DFT results

crystal, functional, remark, result
isolated K adatom on Cu(100), RPBE, the same calculation in r2SCAN+rVV10 missed its lab check on barriers; the saddle is unconfirmed, "ΔE_hop, easy direction 0.032 eV"
isolated Ru adatom on W(211), PBEsol, the same calculation in r2SCAN+rVV10 missed its lab check on barriers, "ΔE_hop, easy direction 0.723 eV; hopping barrier in the direction with the second-lowest diffusion barrier 2.028 eV; exchange diffusion barrier with a surface atom 1.866 eV"
single Cu adatom on Pb-substituted Ru(0001) (Pb in 1/4 of the top layer), PBEsol, not checked against measurements; the added element's arrangement is assumed, "ΔE_hop, easy direction 0.639 eV; exchange diffusion barrier with a surface atom 1.164 eV"
adsorbed Mo monomer on Cl-modified Rh(111) (¼ ML Cl), r²SCAN+rVV10, "not checked against measurements; the adatom is metastable, as it's lower once it enters or rearranges the surface; it may sink or react before it hops; it has partly or wholly broken a bond of the surface; the slab's magnetism may be an artefact; the added element's arrangement is assumed", "ΔE_hop, easy direction 0.781 eV"
isolated Al adatom on the clean p(2×2) buckled-dimer Si(100) surface, rev-vdW-DF2, the same calculation in r2SCAN+rVV10 missed its lab check on barriers, "ΔE_hop, easy direction 0.355 eV; hopping barrier in the direction with the second-lowest diffusion barrier 0.504 eV"
single Cu adatom on W-substituted Ta(110) (W in 1/4 of the top layer), PBEsol, not checked against measurements; the added element's arrangement is assumed, "ΔE_hop, easy direction 0.527 eV"
adsorbed Cu monomer on N-modified Co(0001) (¼ ML N), r²SCAN+rVV10, not checked against measurements; the added element's arrangement is assumed, "ΔE_hop, easy direction 0.165 eV"
single Cu adatom on Cr-substituted Mo(110) (Cr in 1/4 of the top layer), RPBE, not checked against measurements; the added element's arrangement is assumed, "ΔE_hop, easy direction 0.316 eV"
isolated Ru adatom on Ir(110), r²SCAN+rVV10, this method missed its lab check on barriers; the program warned about an electronic state; functionals disagree on its spin; the slab's magnetism may be an artefact, "ΔE_hop, easy direction 0.919 eV; exchange diffusion barrier with a surface atom 1.093 eV"
isolated Co adatom on Nb(110), RPBE, the same calculation in r2SCAN+rVV10 missed its lab check on barriers; functionals disagree on its spin, "ΔE_hop, easy direction 0.386 eV"
"one Ru atom adsorbed on bare NiSi(010) (Pnma, b < a and b < c)", r²SCAN+rVV10, "this method missed its lab check on barriers; probably depends on the cell's size; the thin slab distorts; the surface is metastable, as it has a lower form", "ΔE_hop, easy direction 1.889 eV; hopping barrier in the direction with the second-lowest diffusion barrier 3.311 eV"